DFT results

Compound; Space group; Case; Functional; Remark; Result
Sc3Ir2Ga; P4/mmm; -; HSE06; without LO-TO splitting; highest Γ-point phonon frequency 327 1/cm
tetragonal CuTl3As2Se2; #115; in the CuIn3As2Se2 lattice; PBEsol; -; computed E_gap 0.00 eV
tetragonal Li2CdSiSe4; #82; uniaxially strained by -2.4% along [100]; HSE06; -; mean atomic volume 24.2 Å³ per atom
tetragonal ZrWAg; #129; -; rev-vdW-DF2; -; DOS near EF (about ±0.2 eV) 0.642 states/eV per atom
SrAg2GeP; I4mm; -; LDA; -; DOS near EF (about ±0.2 eV) 0.209 states/eV per atom
Ti3Ta3C4N2; P4mm; -; PET-OMAD-S (machine-learned potential); -; K0 281 GPa
rhombohedral AgBa2TlI6; #146; in the KBa2TlI6 lattice; r2SCAN; -; "mean nearest-neighbor separation 3.265 angstrom; avg. NN distance at the Ag site (6 neighbors) 3.354 angstrom"
trigonal TlGeSbBr6; #149; -; PBEsol; without LO-TO splitting; highest Γ-point phonon frequency 178 1/cm